H interstitial at the (112̄2) twin boundary in WC-type TaN, lowest-energy site, one solute atom per 0.84 nm²
functional: r2SCAN meta-GGA
shortest H-Ta distance from the solute: 1.87 Å
Bader charge of the H solute: -0.53 e
Voronoi volume of the H solute: 14.2 Å³